{"compound": "low-density non-crystalline InGaZnO4 (mass density 5.24 g/cm³)", "system": "O atom (bonded to 3 In and 1 Ga at 1.93 to 2.33 Å), non-defective cell, melt-quench realization 5", "method": "r2SCAN with semicore states", "remark": "such values missed their lab check; a learned potential made the glass", "electric quadrupole coupling constant C_Q of the O-17 nucleus [MHz]": -2.29}